formula  system  functional  remark  result
metathesis reaction ZrHF3 + BH3 → ZrH2F2 + BH2F in the gas phase  -  r2SCAN-D4//ωB97X-D3(BJ)  not checked against measurements  ΔH of reaction at 298 K 87.6 kJ mol⁻¹
gas-phase abstraction Sc(Me-amd)3 + OH → Sc(CH3NC(CH3)NCH2)(Me-amd)2 + H2O  Me-amd: N,N'-dimethylacetamidinate  ωB97M-V//ωB97X-D3(BJ)  this method missed its lab check on transition metals' reaction enthalpies  ΔH of reaction at 298 K -132.8 kJ mol⁻¹; Gibbs free energy of the products relative to the reactants at 100 °C and 1 bar -137.0 kJ mol⁻¹; Gibbs free energy of the products relative to the reactants at 200 °C and 1 bar -138.7 kJ mol⁻¹; Gibbs free energy of the products relative to the reactants at 300 °C and 1 bar -140.6 kJ mol⁻¹; Gibbs free energy of the products relative to the reactants at 400 °C and 1 bar -142.6 kJ mol⁻¹
homogeneous gas-phase protolytic reaction between MoCl4 and HBr producing MoBrCl3 and HCl  -  PW6B95-D3(BJ)//ωB97X-D3(BJ)  the same calculation in ωB97M-V missed its lab check on transition metals' reaction enthalpies  ΔH of reaction at 298 K -8.4 kJ mol⁻¹
the gas-phase ligand exchange Hf(N(CH3)2)3Cp + AlH3 → HfH(N(CH3)2)3 + AlH2Cp  -  PBE0-D3(BJ)//ωB97X-D3(BJ)  not checked against measurements  ΔH of reaction at 298 K 78.4 kJ mol⁻¹
gas-phase protolysis Ru(acac)2(CO)2 + HI → Ru(acac)I(CO)2 + Hacac  Hacac: acetylacetone (enol), acac: acetylacetonate  PW6B95-D3(BJ)//ωB97X-D3(BJ)  the same calculation in ωB97M-V missed its lab check on transition metals' reaction enthalpies  ΔH of reaction at 298 K 18.9 kJ mol⁻¹
the gas-phase protolysis Ta(CH3O)I4 + CH3OH → Ta(CH3O)2I3 + HI  -  CCSD(T)//ωB97X-D3(BJ)  the same calculation in ωB97M-V missed its lab check on transition metals' reaction enthalpies  ΔH of reaction at 298 K -47.1 kJ mol⁻¹
metathesis reaction SnCl2 + SiH(CH3)3 → SnHCl + SiCl(CH3)3 in the gas phase  -  PBE0-D3(BJ)//ωB97X-D3(BJ)  not checked against measurements  ΔH of reaction at 298 K 35.0 kJ mol⁻¹
gas-phase protolysis Ir(acac)(cod) + (CH3)3CNH2 → Ir((CH3)3CNH)(cod) + Hacac  Hacac: acetylacetone (enol), acac: acetylacetonate, cod: 1,5-cyclooctadiene  PBE0-D3(BJ)//ωB97X-D3(BJ)  the same calculation in ωB97M-V missed its lab check on transition metals' reaction enthalpies  ΔH of reaction at 298 K 138.6 kJ mol⁻¹
the gas-phase addition VOCl3 + SiH2Cl2 → V(SiH2ClO)Cl4  -  ωB97M-V//ωB97X-D3(BJ)  not checked against measurements  ΔH of reaction at 298 K 77.2 kJ mol⁻¹; Gibbs free energy of the products relative to the reactants at 100 °C and 1 bar 137.9 kJ mol⁻¹; Gibbs free energy of the products relative to the reactants at 200 °C and 1 bar 155.3 kJ mol⁻¹; Gibbs free energy of the products relative to the reactants at 300 °C and 1 bar 172.6 kJ mol⁻¹; Gibbs free energy of the products relative to the reactants at 400 °C and 1 bar 189.9 kJ mol⁻¹
protolytic cleavage of a ligand from ReCl5 by HN(CH3)2 yielding Re(N(CH3)2)Cl4 and HCl in the gas phase  -  PBE0-D3(BJ)//ωB97X-D3(BJ)  the same calculation in ωB97M-V missed its lab check on transition metals' reaction enthalpies; strong spin-orbit coupling is left out  ΔH of reaction at 298 K -58.8 kJ mol⁻¹
gas-phase reaction Mo(N(CH3)2)4 + Si(NH2)4 → Mo(NHSi(NH2)3)(N(CH3)2)3 + HN(CH3)2  second reactant: a molecular model of an amino group; surface modeled: silicon nitride  ωB97M-V//ωB97X-D3(BJ)  not checked against measurements; the new group bends back onto the metal, which a surface may not allow; a ground state's spin is unsure  ΔH of reaction at 298 K -4.7 kJ mol⁻¹; Gibbs free energy of the products relative to the reactants at 100 °C and 1 bar -6.1 kJ mol⁻¹; Gibbs free energy of the products relative to the reactants at 200 °C and 1 bar -6.2 kJ mol⁻¹; Gibbs free energy of the products relative to the reactants at 300 °C and 1 bar -6.2 kJ mol⁻¹; Gibbs free energy of the products relative to the reactants at 400 °C and 1 bar -6.1 kJ mol⁻¹
the gas-phase ligand exchange Rh(hfac)(CO)2 + SiH3N(CH3)2 → Rh(N(CH3)2)(CO)2 + SiH3OC(CF3)(CHC(CF3)(O))  hfac: hexafluoroacetylacetonate  PBE0-D3(BJ)//ωB97X-D3(BJ)  not checked against measurements  ΔH of reaction at 298 K 143.0 kJ mol⁻¹
metathesis reaction SiCl3CH2CH3 + Zn(C2H5)2 → SiCl2(CH2CH3)2 + Zn(C2H5)Cl in the gas phase  -  r2SCAN-D4//ωB97X-D3(BJ)  not checked against measurements  ΔH of reaction at 298 K -83.9 kJ mol⁻¹
formation of Ru(OH)F5 from RuOF4 and HF via gas-phase addition  -  PW6B95-D3(BJ)//ωB97X-D3(BJ)  not checked against measurements; spin-contaminated  ΔH of reaction at 298 K 76.0 kJ mol⁻¹
protolytic cleavage of a ligand from SnCl4 by (CH3)2NNH2 yielding Sn(CH3N(CH3)NH)Cl3 and HCl in the gas phase  -  PW6B95-D3(BJ)//ωB97X-D3(BJ)  -  ΔH of reaction at 298 K 61.6 kJ mol⁻¹
the gas-phase ligand exchange NbF5 + In(CH3)3 → Nb(CH3)F4 + In(CH3)2F  -  PW6B95-D3(BJ)//ωB97X-D3(BJ)  not checked against measurements  ΔH of reaction at 298 K 33.9 kJ mol⁻¹